{"formula": "C3I3N3", "sg": "R-3c", "case": "at 3 GPa", "xc": "r²SCAN+D3(BJ)", "remark": "doubtful", "directional harmonic mean hole mass ⟨1/mh*⟩⁻¹ [m₀]": 1.962}
{"formula": "MgMnSe₂", "sg": "P4̄m2, tetragonal", "xc": "HSE", "directional harmonic mean hole mass ⟨1/mh*⟩⁻¹ [m₀]": 0.414, "largest on-site spin moment [μ_B]": 4.492}
{"formula": "NaBe₄As₃", "sg": "P4/mmm, tetragonal", "xc": "r²SCAN+SOC", "directional harmonic mean hole mass ⟨1/mh*⟩⁻¹ [m₀]": 0.283}
{"formula": "wurtzite zinc telluride", "sg": "P6₃mc, hexagonal", "case": "+2% [112̄0] uniaxial strain", "lab value": "unstrained ZnTe (F-43m): hole mass = 0.6 m_e (300 K)", "xc": "DFT-LDA", "directional harmonic mean hole mass ⟨1/mh*⟩⁻¹ [m₀]": 0.234, "elastic strain energy [meV/atom]": 2.033, "uniaxial stress (tension positive) [GPa]": 1.156}
{"formula": "BiNS2F6", "sg": "Cmmm", "xc": "HSE06+D3", "remark": "doubtful: two programs disagree under rev-vdW-DF2", "directional harmonic mean hole mass ⟨1/mh*⟩⁻¹ [m₀]": 1.486}
{"formula": "CuScBrI₃", "sg": "P1, triclinic", "xc": "optB88-vdW", "directional harmonic mean hole mass ⟨1/mh*⟩⁻¹ [m₀]": 1.534}
{"formula": "CF₅NS₂", "sg": "P1̄, triclinic", "case": "(100)-plane biaxial strain: +2%, cell clamped out of plane", "xc": "DFT-LDA", "remark": "doubtful", "directional harmonic mean hole mass ⟨1/mh*⟩⁻¹ [m₀]": 7.716}
{"formula": "HfSSe", "sg": "C2/m, monoclinic", "case": "pressure: 1.5 GPa", "xc": "mBEEF", "directional harmonic mean hole mass ⟨1/mh*⟩⁻¹ [m₀]": 0.559}